Compound; Symmetry; System; Method; Density of states within about 0.2 eV of the Fermi energy [states/eV per atom]
D022 niobium trialuminide; I4/mmm; at 1.5 GPa; DFT-PBEsol; 0.135